Computed values

Task: estimate the r²SCAN on HSE06 geometries result for the V_B–H_i complex in zinc-blende BN (charge 0, spin 1, about C3v symmetry, nucleus: B with 4 N at 1.53 to 1.58 Å, 1.53 Å from the atom with the most spin, mean of 6 alike) (remark: in a test radical the isotropic part was over 25% off the all-electron value).
Answer: a_iso(¹¹B) -8.45 MHz and ¹¹B anisotropic hyperfine constant b (A∥ = a + 2b) 1.32 MHz

Q: What does PBEsol on HSE06 geometries give for the B_C–B_C complex in 3C-SiC in No. 216 (3C polytype, charge +1, spin 1/2, about Cs symmetry, nucleus: B with 4 Si at 1.94 to 2.14 Å, part of the defect and with the most spin, mean of 2 alike) (remark: probably depends on the cell's size)?
A: The a_iso(¹¹B) is 8.00 MHz, the ¹¹B anisotropic hyperfine constant b (A∥ = a + 2b) is 6.19 MHz, the ¹¹B quadrupolar coupling constant C_Q is 2.58 MHz and the atomic spin population (Voronoi partitioning) is 0.087 electrons.

Q: What does PBEsol on HSE06 geometries give for Al on C's site next to B on C's site in C in Fd-3m (charge -1, spin 1/2, about C3v symmetry, nucleus: B with 3 C at 1.54 Å and 1 Al at 1.86 Å, part of the defect and with the most spin)?
A: The a_iso(¹¹B) is 21.7 MHz, the ¹¹B anisotropic hyperfine constant b (A∥ = a + 2b) is 38.7 MHz, the ¹¹B quadrupolar coupling constant C_Q is 1.08 MHz and the atomic spin population (Voronoi partitioning) is 0.421 electrons.